Calculated properties

r2SCAN run on B atom at the Mo/Ta coincidence interface with Mo(110) ∥ bcc Ta(110), substituting on the most compressed Mo site, one solute atom per 0.63 nm², matched at 9:8 surface cells, rotated by 19.5°, Ta strained by 1.1% and 1.1% (remark: not checked against measurements; an idealized interface, with no sites tried inside the Ta; an atom of the conductor has entered the other material) finished: segregation energy with respect to the interstitial solute in bulk Mo (negative if bound) = 0.40 eV
r2SCAN-D4//PBE0-D3(BJ) run on the gas-phase reaction Ta(NtBu)(NEt2)3 + NH3 → Ta(NtBu)(NH2)(NEt2)2 + HNEt2 (remark: not checked against measurements) finished: ΔrH(298 K) = 3.4 kJ mol⁻¹
rev-vdW-DF2 run on CO adsorbed on Rh(111) with an O precoverage of 4.0 nm⁻², slab cell with a surface area of 1.01 nm² (remark: the search may have missed a lower arrangement of the layer) finished: shortest interfacial C–Rh bond, adsorbate C to surface Rh = 1.84 angstrom, d_C–O of the adsorbed species = 1.15 angstrom
HSE06 (partly with r2SCAN force constants) + T-matrix run on Ge, Cr(Ge), q = -1, 3 unpaired spins (remark: not checked against measurements; leaves out scattering by the defect's spin or reorientation; from a small supercell, whose images affect the defect strongly) finished: phonon-scattering resonance frequency f_res = 0.82 THz
HSE06 run on SiO2 on Ge(001), O atom (bonded to 2 Si at 1.62 to 1.63 Å with an angle of 142°; 5.1 Å into the amorphous SiO2 from the interface) in a stack (remark: one small model of the interface) finished: ground-state intrinsic atomic orbital (IAO) charge on the oxygen atom = -0.92 e
ωB97M-V//ωB97X-D3(BJ) run on electron-induced dipolar dissociation of gaseous GeFBr into Br⁻ and GeF⁺ (remark: not checked against measurements) finished: E_th (thermochemical, 0 K) = 7.72 eV
r2SCAN + spin-orbit coupling + Boltzmann transport with a constant mean free path run on LaNiC2 (space group Amm2), r2SCAN structure, axes a < b < c (remark: not checked against measurements) finished: transverse orbital magnetoresistance ratio averaged over three axes for field times mean free path of 100 T nm = 0.40 %, transverse orbital magnetoresistance ratio averaged over three axes for field times mean free path of 1000 T nm = 23 %, longitudinal orbital magnetoresistance Δρ/ρ at Bℓ = 100 T nm, averaged over three axes = 0.26 %, longitudinal orbital magnetoresistance Δρ/ρ at Bℓ = 1000 T nm, averaged over three axes = 14 %
binary-encounter-Bethe (BEB) theory on Hartree-Fock orbitals with an ωB97M-V threshold run on gaseous InCl3(thf), name: trichloro(tetrahydrofuran)indium (remark: not checked against measurements) finished: maximum of the total ionization cross section σ_ion(E) for electron collisions = 23.3 Å², energy of the electron-impact ionisation cross-section maximum = 78 eV
ωB97M-V//ωB97X-D3(BJ) run on gaseous CH3CHNHCH(CH3)2 (remark: not checked against measurements; the ion is at best metastable) finished: adiabatic electron affinity = -0.39 eV
HSE06-D3(BJ)//r2SCAN+rVV10 run on Si0.5Ge0.5(100), with OH on each dimer's Si and H on its Ge, on alternate sides of the row, reaction Ge-H* + SiMe3(NMe2) → Ge-SiMe3* + HNMe2 (SiMe3(NMe2) = (dimethylamino)trimethylsilane), in-plane cell area 1.22 nm² (remark: r2SCAN+rVV10 missed its lab check on barriers; one random arrangement of the alloy) finished: activation barrier from the adsorbed state = 1.13 eV, ΔE‡ relative to the separated reactants = 0.23 eV
LAK on r2SCAN geometries run on InGaZnO4 quenched into the amorphous state at 3 K ps⁻¹, O atom (bonded to 1 In, 1 Ga and 1 Zn; 3.66 Å from the defect) at interstitial H (charge -1; as H on metal; nearest metals In at 1.8 Å, Ga at 2.7 Å, Zn at 2.9 Å, Ga at 2.9 Å and In at 2.9 Å) (remark: such values missed their lab check; a learned potential made the glass; usually not the lowest form at this charge; includes a lasting rearrangement of the glass) finished: C_Q (e²qQ/h) of ¹⁷O = 5.47 MHz
r2SCAN run on a-InGaZnO (In:Ga:Zn = 2:2:1), O atom (bonded to 3 In and 1 Zn at 1.98 to 2.27 Å), quenched, defect-free, sample ID 5 (remark: such values missed their lab check; a learned potential made the glass) finished: C_Q (e²qQ/h) of ¹⁷O = 1.18 MHz, asymmetry parameter η of the electric field gradient tensor = 0.31
harmonic transition-state theory on rev-vdW-DF2 run on formation of B* and Me-amd* from BN(C(CH3)(NCH3))(CH3)* on the (0001) facet of Ru, Me-amd: N,N'-dimethylacetamidinate (remark: this method missed its lab check on barriers) finished: base-10 logarithm of the forward reaction rate constant in s⁻¹ at 200 °C = 1.0, base-10 logarithm of the forward reaction rate constant in s⁻¹ at 300 °C = 3.0, base-10 logarithm of the forward reaction rate constant in s⁻¹ at 400 °C = 4.4, lg(k_rev/s⁻¹) at 300 °C, site-normalised, unit coverages = 8.0
HSE06 run on Pca2₁ ZrO2 with 3.12% Co on cation sites, compensated by vacancies on 1.56% of O sites, relaxed lattice parameters and positions (zero stress), one Zr31CoO63 SQS, no configurational averaging (remark: not checked against measurements) finished: calculated bandgap (counting any defect levels) = 4.39 eV
LAK run on hexagonal NiBa2Si3 (space group P-62m), relaxed using the r2SCAN functional finished: mean Fermi velocity v_F = 4.46 ×10⁵ m/s
optB88-vdW//rev-vdW-DF2 run on Ti(CH2)(CH3)Cp2 adsorbed on Si-terminated C49-TiSi2(021) (axes a < c < b) (remark: the same calculation in rev-vdW-DF2 missed its lab check) finished: formation energy with Ti(s), CH4(g) and H2(g) as reference states = 9.90 eV
HSE06 on r2SCAN geometries run on amorphous In-Ga-Zn oxide (In:Ga:Zn = 1:1:4), O atom (bonded to 2 In and 2 Zn; 3.51 Å from the defect) at an O vacancy (charge +2; the missing O was bonded to 1 In and 3 Zn; nearest metals Zn at 2.4 Å, Zn at 2.4 Å, Zn at 2.4 Å, In at 2.6 Å and Zn at 3.1 Å) (remark: such values missed their lab check; a learned potential made the glass; includes a lasting rearrangement of the glass) finished: C_Q (e²qQ/h) of ¹⁷O = -1.12 MHz
r2SCAN run on monoclinic HfO2 (space group P21/c), Sn on Hf's site next to a vacancy of O, charge 0, on the O site with 3 Hf at 2.04 to 2.14 Å, atom: Sn with 5 O at 2.12 to 2.38 Å, part of the defect finished: net Bader charge on Sn in the ground state = 1.48 e
r2SCAN run on cubic BN, V(B)-H(i) complex, charge -2, atom: N with 1 H at 1.05 Å and 3 B at 1.54 Å, 1.1 Å from the defect finished: net Bader charge on N in the ground state = -2.05 e, change in N Bader charge relative to the perfect crystal = 0.14 e
r2SCAN run on regular Ge-O bond near the interface of GeO2 on Ge(001), 1.4 Å into the amorphous GeO2 from interface 1, total charge 0, reaction: Ge-O + HF → Ge-F + H-O (remark: one path at one site in one model; may include a change elsewhere in the stack; the bonds that change differ from those named; more than one step, with one saddle converged; not checked against measurements) finished: apparent reaction barrier measured from the isolated neutral site and gaseous HF = 0.20 eV
HSE06 on r2SCAN geometries run on amorphous In-Ga-Zn oxide (In:Ga:Zn = 2:1:1), O atom (bonded to 3 In and 1 Zn at 2.03 to 2.38 Å), defect-free, quenched sample 2 (remark: such values missed their lab check; a learned potential made the glass) finished: C_Q (e²qQ/h) of ¹⁷O = 2.06 MHz
ωB97M-V//PBE0-D3(BJ) run on gas-phase reaction HfCl(OMe)3 → HfCl(OMe)2 + OMe (remark: not checked against measurements) finished: bond dissociation energy at 298 K (as an enthalpy) = 490.7 kJ mol⁻¹, G(products) − G(reactants) at 298 K and 1 bar = 439 kJ mol⁻¹, G(products) − G(reactants) at 500 K and 1 bar = 400 kJ mol⁻¹, G(products) − G(reactants) at 700 K and 1 bar = 362 kJ mol⁻¹
r2SCAN run on a-InGaZnO (In:Ga:Zn = 3:1:1), O atom (bonded to 1 Ga and 2 Zn; 2.97 Å from the defect) at an O vacancy (charge +2; the missing O was bonded to 2 In and 1 Zn; nearest metals In at 2.6 Å, In at 2.6 Å, Zn at 2.9 Å, Ga at 3.1 Å and In at 3.5 Å) (remark: such values missed their lab check; a learned potential made the glass; includes a lasting rearrangement of the glass; the sign means little, as η is near 1) finished: C_Q (e²qQ/h) of ¹⁷O = -4.36 MHz, asymmetry parameter η of the electric field gradient tensor = 0.93
r2SCAN + a Boltzmann size-effect model run on L11 PtCu (space group R-3m), (10-10) top surface, current along [-12-10], single crystal with fully diffuse surfaces (remark: not checked against measurements; its bulk resistivity comes from a calculation that missed its lab check) finished: resistivity at 295 K for a film thickness of 5 nm = 7.52 μΩ·cm, resistivity at 295 K for a film thickness of 10 nm = 5.55 μΩ·cm, resistivity at 295 K for a film thickness of 20 nm = 4.35 μΩ·cm
ωB97M-V//ωB97X-D3(BJ) run on gaseous RuCp(SiH3)(CO)⁺, cation of: carbonyl(cyclopentadienyl)(silyl)ruthenium finished: spin multiplicity of the ground state = 2
RPBE + transition-state theory with r2SCAN vibrations run on single rhodium atom adsorbed on the Si-terminated (110) facet of RhSi in the B20 structure, bulk-terminated, minimum-surface-energy termination (remark: the same calculation in r2SCAN missed its lab check on pure metals' adatoms; uses lower magnetic states in which it wasn't relaxed) finished: log10 of the defect diffusivity along [001] in cm²/s at 300 °C = -7.9, common logarithm of the surface mass-transport product δD (cm³/s) for diffusion along [001] in stoichiometric material at 100 °C = -32.4, common logarithm of the surface mass-transport product δD (cm³/s) for diffusion along [001] in stoichiometric material at 300 °C = -24.8, common logarithm of the surface mass-transport product δD (cm³/s) for diffusion along [001] in stoichiometric material at 400 °C = -22.7
HSE06 band edges on the r2SCAN+rVV10 line-up run on a shorted capacitor of polar (Pca21) Hf0.5Zr0.5O2 (001) between Ti-ended TiN(111) electrodes, 8 cation planes thick, ordered alloy, rock-salt TiN strained to fit the film, abrupt single-domain model, polarization counted from cubic fluorite, with 1/6 O added for each outermost cation at its top interface, polarized away from the top interface (remark: this method missed its lab check; the film became distorted at an interface) finished: electron Schottky barrier height with polarization pointing away from the interface = 1.22 eV, electron barrier height for polarization directed toward the interface = 0.95 eV, φ_Bp at the interface where P points from the electrode into the film = 4.52 eV, hole injection barrier at the electrode to which the polarization points = 4.80 eV
r2SCAN run on Ca/Si co-substituted wurtzite GaN with cation-site fractions of 12.5% Ca and 12.5% Si, relaxed lattice parameters and positions (zero stress), one Ga36Ca6Si6N48 SQS, no configurational averaging (remark: not checked against measurements) finished: κ_⊥ (static, perpendicular to c, fixed strain) = 10.56, static dielectric constant along c at fixed strain = 11.20
rev-vdW-DF2//r2SCAN+rVV10 run on O3 adsorbed on diamond(100)-(2×1) with one H on each dimer atom, molecular adsorbate, areal density 0.99 nm⁻² (remark: not checked against measurements; the gap nearly closes, so it's sensitive to the cell and method) finished: E_slab+ads − E_slab − E_ads,free = -0.41 eV
HSE06 on r2SCAN geometries run on amorphous In-Ga mixed oxide with a molar In-to-Ga ratio of 1:1, In atom (bonded to 6 O; 3.39 Å from the defect) at interstitial H (charge -1; as a hydroxyl; nearest metals Ga at 2.4 Å, In at 2.6 Å, Ga at 2.9 Å, Ga at 3.0 Å and Ga at 3.1 Å) (remark: such values missed their lab check, which had only other elements; a learned potential made the glass; metals trap two of the electrons, and in HSE06 such forms are almost never as stable as charge +1; includes a lasting rearrangement of the glass) finished: nuclear quadrupole interaction constant C_Q(¹¹⁵In) = -195 MHz
harmonic transition-state theory on r2SCAN+rVV10//rev-vdW-DF2 run on SiF2I* -> SiFI* + F* on PtSi(011) with Si termination, in the b < a < c setting (remark: the same calculation in rev-vdW-DF2 missed its lab check on barriers) finished: base-10 logarithm of the forward reaction rate constant in s⁻¹ at 200 °C = 5.8, base-10 logarithm of the forward reaction rate constant in s⁻¹ at 300 °C = 7.0, base-10 logarithm of the forward reaction rate constant in s⁻¹ at 400 °C = 7.8, lg(k_rev/s⁻¹) at 300 °C, site-normalised, unit coverages = 4.8
r2SCAN-D4//ωB97X-D3(BJ) run on gas-phase DEA channel Mo(CO)5(PF3) + e⁻ → Mo(CO)5 + PF3⁻ (remark: not checked against measurements) finished: E_th (thermochemical, 0 K) = 1.76 eV